Calculated properties

hybrid DFT (HSE06) predicts that ordered Ga0.2Al0.8N in R3m has a calculated band gap of 4.1 eV. DFT (r2SCAN) predicts that ordered TlAgHg0.5Zn1.5As2Se6 in P1 has a formation energy from the elements of -0.3 eV atom⁻¹. r2SCAN+rVV10 gives As4Cd in P41212 a modulus of rigidity of 23 GPa and a Young's modulus of elasticity of 61 GPa. DFT (r2SCAN) gives vanadyl trifluoride (VOF3) in I41/a a formation energy from the elements of -2.9 eV atom⁻¹. r2SCANh predicts that lead zirconium oxide (PbZrO3) in R-3 has a formation energy from the elements of -2.7 eV atom⁻¹. DFT (r2SCAN) gives MgAl5 in P63/mmc a K0 of 78 GPa. DFT (r2SCAN) predicts that Mn5S8Sc2 in I4/mmm has a K0 of 81 GPa. Boltzmann transport at a constant relaxation time (r2SCAN's bands fitted to HSE06's, with spin-orbit coupling) gives Au3InO6 in C2/m (temperature: 900, bands: hse06, doping: 19) a S (p = 10¹⁹ cm⁻³, T = 900 K, constant τ) of 625 μV K⁻¹, a hole inertial (conductivity) effective mass at 900 K for p = 10¹⁹ cm⁻³ of 3.16 m_0, a Fermi surface complexity factor at a hole concentration of 10¹⁹ cm⁻³ and 900 K of 1.6, a power factor S²σ at optimal hole doping at 900 K for a relaxation time of 10 fs of 47.6 μW/(cm K²), a best-axis power factor S²σ at optimal hole doping at 900 K for a relaxation time of 10 fs of 102.5 μW/(cm K²) and a p-type power factor anisotropy at 900 K (best-axis peak over worst-axis value at the same doping) of 9.7. DFT (r2SCAN) gives Ga2Pb13Y5 in P2/m a K0 of 55 GPa. hybrid DFT (HSE06) predicts that BaGa2SnO6 in C2/m has an average volume per atom of 15 Å³ per atom. DFT (r2SCAN) gives rocksalt lanthanum monoxide in Fm-3m an average volume per atom of 17 Å³ per atom. r2SCAN+U gives Li2NiO4Pb in P4122 a ρ_calc of 6.94 g/cm³ and an energy relative to the most stable decomposition products of 23 meV/atom. TASK gives AgInSiSe4 in I-4 a calculated energy difference ΔEg between the smallest direct and fundamental band gaps in TASK of 0.07 eV. DFT (r2SCAN) predicts that aluminum trichloride (AlCl3) in R-3c has an energy separation to the next conduction band at the CBM of 2.99 eV, a minimum VB1–VB2 splitting over states near the VBM of 0.02 eV, an effective hole mass mh* along the direction of smallest mass of 0.56 m_0, a largest principal effective mass of holes of 3.62 m_0, an energy separation between the VBM and the opposite-spin valence band edge of 0.00 eV and a splitting between the top two valence bands at the VBM of 0.18 eV. r2SCAN+rVV10 predicts that a (011)-oriented surface of Ag3CdIn4 in Amm2 has a specific surface energy of 0.6 J/m². DFT (r2SCAN) gives H2W in P63mc a ρ_calc of 14.75 g/cm³, an energy relative to the most stable decomposition products of 284 meV/atom, an atomization energy per atom of 3.93 eV atom⁻¹ and a N(EF) of 0.23 per eV per atom.